HSE06 predicts that F8Ge2Mo [P-1] has a computed band gap energy E_g of the free-standing monolayer of 2.42 eV.
HSE06 gives GeP [R3m] a computed band gap energy E_g of the free-standing monolayer of 2.19 eV.
HSE06 predicts that Cl8Pu2V [C2/m] has a computed band gap energy E_g of the free-standing monolayer of 2.14 eV.
HSE06 predicts that I2Sn2Te [R-3m] has a computed band gap energy E_g of the free-standing monolayer of 1.51 eV.
HSE06 predicts that Br5HNp [C2/c] has a computed band gap energy E_g of the free-standing monolayer of 2.56 eV.
HSE06 predicts that Br2Pb2Se [R-3m] has a computed band gap energy E_g of the free-standing monolayer of 2.23 eV.
HSE06 predicts that Ag2Te3Zr [P2_1/m] has a computed band gap energy E_g of the free-standing monolayer of 0.75 eV.
HSE06 predicts that P6Sb4Se18 [P2_1/c] has a computed band gap energy E_g of the free-standing monolayer of 2.33 eV.
HSE06 predicts that Mo2O11Se2Sr [P-1] has a computed band gap energy E_g of the free-standing monolayer of 4.21 eV.
r2SCAN+rVV10 predicts that Br8NaPu3 [R-3m] has a computed band gap energy E_g of the free-standing monolayer of 0.00 eV and a computed single-layer bandgap for one spin direction of 5.67 eV.
HSE06 gives La2GeAt2 [P-3m1] a computed band gap energy E_g of the free-standing monolayer of 0.71 eV.
HSE06 gives C18H10FeN6Ni [Pnnm] a computed band gap energy E_g of the free-standing monolayer of 3.08 eV.
HSE06 predicts that ClCuP4Se3 [P2_1/c] has a computed band gap energy E_g of the free-standing monolayer of 2.78 eV.
HSE06 predicts that C22H24O16Pr2 [P-1] (remark: 4f levels left out) has a computed band gap energy E_g of the free-standing monolayer of 5.02 eV.
HSE06 predicts that I3LiSn [Cmc2_1] has a computed band gap energy E_g of the free-standing monolayer of 2.84 eV.
HSE06 predicts that indium(III) selenide [C2/m] has a computed band gap energy E_g of the free-standing monolayer of 1.73 eV.
HSE06 predicts that AtRhTe [C2/m] has a computed band gap energy E_g of the free-standing monolayer of 1.25 eV.
r2SCAN+rVV10 gives FO6STc [P2_1/c] a computed band gap energy E_g of the free-standing monolayer of 3.49 eV and a computed monolayer direct band gap of 3.52 eV.
HSE06 gives HfP2S8 [C2/m] a computed band gap energy E_g of the free-standing monolayer of 1.90 eV.
HSE06 predicts that Br8La2Sn [C2/m] has a computed band gap energy E_g of the free-standing monolayer of 3.43 eV.
HSE06 gives lead(II) oxide [Cmcm] a computed band gap energy E_g of the free-standing monolayer of 3.28 eV.
HSE06 predicts that C4H9CuNO3 [P2_1/c] has a computed band gap energy E_g of the free-standing monolayer of 4.15 eV.
r2SCAN+rVV10 gives I4LiY [P2/m] a computed band gap energy E_g of the free-standing monolayer of 2.65 eV, a computed monolayer direct band gap of 2.67 eV and a computed monolayer bandgap with SOC of 2.38 eV.
HSE06 gives MnSnBr4 [C2/m] a computed band gap energy E_g of the free-standing monolayer of 3.27 eV.